| crystal | case | functional | remark | result |
|---|---|---|---|---|
| SiOCH model surface of methylated a-SiO2 (2.8 Si-CH3/nm², 1.4 OH/nm²) | reaction Ru(tmm)(CO)3 → Ru(tmm)(CO)2* + CO (Ru(tmm)(CO)3 = tricarbonyl(trimethylenemethane)ruthenium) at a full inhibitor layer of HCOOH (bound by HCOOH + OH* → CHO2* + H2O; 1.4 per nm²), 1.45 nm² surface unit cell, gas-phase pressure of 10 Pa | transition-state theory on r²SCAN+rVV10 | not checked against measurements; one patch of a glass that a learned potential made; the slab may have a lower form; with estimated vibrations | activation energy from the local Arrhenius slope for gaseous product desorption at 250 °C 0.19 eV; log10(ν_des / s⁻¹) of the gaseous product at 250 °C 14.0; log10 k in s⁻¹ for the product desorption step at 250 °C 12.2 |
| OH-terminated wurtzite ZnO(0001) with a bridging hydroxyl density of 5.6 nm⁻² | reaction OH* + aniline → NHPh* + H2O, 1.08 nm² surface unit cell, gas-phase pressure of 10 Pa | transition-state theory on HSE06-D3(BJ)//r²SCAN+rVV10 | not checked against measurements; the polar slab has an unscreened field | activation energy from the local Arrhenius slope for gaseous product desorption at 250 °C 0.91 eV; log10 k in s⁻¹ for the product desorption step at 250 °C 7.7 |
| m-ZrO2(-111) hydroxylated with 4.5 bridging OH nm⁻² | reaction C4H10O3P* + H2O → BuPO3H2 + OH* at a full inhibitor layer of butylphosphonic acid (bound by BuPO3H2 + OH* → PC4H10O3* + H2O; 4.5 per nm²), 1.33 nm² surface unit cell, gas-phase pressure of 10 Pa | transition-state theory on optB88-vdW//r²SCAN+rVV10 | r2SCAN+rVV10 missed its lab check on layers' densities and losses; other bonds change too; the reference surface relaxed to a lower form | activation energy from the local Arrhenius slope for gaseous product desorption at 250 °C 1.58 eV; log10 k in s⁻¹ for the product desorption step at 250 °C 5.6 |
| amorphous Si3N4 substrate (NH2 density 4.3/nm², NH density 4.3/nm²) after HF-eliminating chemisorption of the MoF6 precursor on N-H* to give N-MoF5* | reaction MoF5* + H2 → MoHF4* + HF, 1.16 nm² surface unit cell, gas-phase pressure of 10 Pa | transition-state theory on r²SCAN+rVV10 | not checked against measurements; its edge-sharing tetrahedra may be unusually reactive; one patch of a glass that a learned potential made; the precursor's own reaction is doubtful; the slab has a lower form | activation energy from the local Arrhenius slope for gaseous product desorption at 250 °C 0.64 eV; log10(ν_des / s⁻¹) of the gaseous product at 250 °C 15.7; log10 k in s⁻¹ for the product desorption step at 250 °C 9.5 |
| amorphous HfO2 surface with an OH density of 6.7 nm⁻² | reaction O-H* + Ru(EtCp)2 → O-Ru(EtCp)* + EtCpH (Ru(EtCp)2 = bis(ethylcyclopentadienyl)ruthenium) at a full inhibitor layer of acetylacetone (enol) (bound by Hacac + OH* → C5H7O2* + H2O; 3.3 per nm²), 1.19 nm² surface unit cell, gas-phase pressure of 10 Pa | transition-state theory on rev-vdW-DF2//r²SCAN+rVV10 | not checked against measurements; a surface atom is drawn up, over an unknown barrier; one patch of a glass that a learned potential made; with estimated vibrations | activation energy from the local Arrhenius slope for gaseous product desorption at 250 °C 0.65 eV; log10 k in s⁻¹ for the product desorption step at 250 °C 12.4 |
| bare (110) face of tungsten | reaction [C4H10O3P]H* + Hf(OtBu)4 → [C4H10O3P]Hf(OtBu)3* + tBuOH (Hf(OtBu)4 = tetrakis(tert-butoxo)hafnium) at a full inhibitor layer of butylphosphonic acid (bound by BuPO3H2 → PC4H10O3* + ½ H2; 5.4 per nm²), less one molecule per cell,, 1.48 nm² surface unit cell, gas-phase pressure of 10 Pa | transition-state theory on r²SCAN+rVV10 | not checked against measurements; a product has no bond to the surface, and might desorb; the reference layer relaxed to a lower form; with estimated vibrations | activation energy from the local Arrhenius slope for gaseous product desorption at 250 °C 0.87 eV; log10(ν_des / s⁻¹) of the gaseous product at 250 °C 16.4; log10 k in s⁻¹ for the product desorption step at 250 °C 8.0 |
| amorphous Ta2O5 with 4.7 OH per nm² | reaction Ru(tmm)(CO)3 → Ru(tmm)(CO)2* + CO (Ru(tmm)(CO)3 = tricarbonyl(trimethylenemethane)ruthenium), 1.27 nm² cell, gas at 10 Pa | transition-state theory on rev-vdW-DF2//r²SCAN+rVV10 | not checked against measurements; one patch of a glass that a learned potential made; the slab has a lower form | activation energy from the local Arrhenius slope for gaseous product desorption at 250 °C 0.14 eV; log10 k in s⁻¹ for the product desorption step at 250 °C 13.0 |
| wurtzite CoO(0001) with 5.7 bridging OH per nm² (a model of cobalt's native oxide) | reaction O-H* + Mo(NMe2)4 → O-Mo(NMe2)3* + HNMe2 (Mo(NMe2)4 = tetrakis(dimethylamido)molybdenum), 1.40 nm² cell, gas at 10 Pa | transition-state theory on optB88-vdW//r²SCAN+rVV10 | not checked against measurements; this method nearly closes the oxide's gap | activation energy from the local Arrhenius slope for gaseous product desorption at 250 °C 0.62 eV; log10 k in s⁻¹ for the product desorption step at 250 °C 12.6 |